α-alumina, C_O–Mg_Al complex, charge -1, spin 1, about C1 symmetry, nucleus: Al with 5 O at 1.85 to 2.00 Å and 1 C at 1.93 Å, 1.93 Å from the atom with the most spin / DD-PBE0 on HSE06 geometries (remark: the isotropic part lacks core polarization) / a_iso(²⁷Al): 26.0 MHz / b(²⁷Al) = (A_∥ − A_iso)/2: 5.21 MHz
wurtzite AlN (space group P63mc), Fe on Al's site, charge -1, spin 2, about Cs symmetry, nucleus: Al with 4 N at 1.84 to 1.91 Å, 3.09 Å from the atom with the most spin / DD-PBE0 on HSE06 geometries (remark: the isotropic part lacks core polarization) / a_iso(²⁷Al): 2.08 MHz / b(²⁷Al) = (A_∥ − A_iso)/2: 0.63 MHz